Simulation summary

According to DFT-PBEsol, rhombohedral Zn4SSeTe2 (space group R3m) has an incompressibility of 58 GPa.

According to DFT-PBEsol, Ti2V3Mn (space group R-3m) has an incompressibility of 181 GPa.

At the PET-OMat-S (machine-learned potential) level, monoclinic BaSr2CaSe2S2 (space group P2/m) shows an incompressibility of 44 GPa.

At the DFT-PBEsol level, Ti2Cu2Si2AsP (space group P4mm) shows an incompressibility of 144 GPa.

At the PET-OMAD-S (machine-learned potential) level, Rh3Si (space group I4/mcm) shows an incompressibility of 255 GPa.

According to DFT-PBEsol, hexagonal Na2AgAuTe2 (space group P-6m2) has an incompressibility of 34 GPa.

According to DFT-PBEsol, BaCuSn (space group P63/mmc) has an incompressibility of 45 GPa.

According to rVV10, HfSnTe4 (space group P3m1) has an incompressibility of 28 GPa.

At the DFT-PBEsol level, tetragonal MgGa2PbN4 (space group I-42m) shows an incompressibility of 144 GPa.

According to PET-OMat-S (machine-learned potential), tetragonal CaAuCuGe2 (space group I-4m2) has an incompressibility of 72 GPa.

At the DFT-PBEsol level, tetragonal Li2MgCdSb2 (space group P-4m2) shows an incompressibility of 41 GPa.

According to PET-MAD-S 1.6 (machine-learned potential), orthorhombic CsTlGeCl5Br (space group Imm2) has an incompressibility of 15 GPa.

At the DFT-PBEsol level, tetragonal MgCdHg2S4 (space group I-42m) shows an incompressibility of 60 GPa.

At the PET-OMat-S (machine-learned potential) level, tetragonal IrNiSn4 (space group P4/mmm) shows an incompressibility of 90 GPa.

According to DFT-r2SCAN, cubic BaSr3Mg4 (space group Im-3m) has an incompressibility of 20 GPa.

According to DFT-PBEsol, monoclinic Au3Cu2Ag (space group C2/m) has an incompressibility of 161 GPa.

At the DFT-r2SCAN level, tetragonal Zr8Pd (space group I4/mmm) shows an incompressibility of 99 GPa.

At the HSE06+D3(BJ) level, monoclinic MgThIBr5 (space group Cm) shows an incompressibility of 13 GPa.

At the SevenNet-0 (machine-learned potential) level, trigonal Ga3AlN3P (space group P3m1) shows an incompressibility of 110 GPa.

According to DFT-PBEsol, triclinic Rb2LuGaBrCl5 (space group P1) has an incompressibility of 19 GPa.

At the PET-OMat-S+D3(BJ) (machine-learned potential) level, orthorhombic Li3ClI2 (space group Imm2) shows an incompressibility of 20 GPa.

According to r²SCAN+rVV10, Pt3GeSe4Te4 (space group Cm) has an incompressibility of 42 GPa.

At the DFT-PBEsol level, cubic V7Cu (space group Im-3m) shows an incompressibility of 196 GPa.

According to DFT-PBEsol, La2PdCuGe2 (space group P-6m2) has an incompressibility of 88 GPa.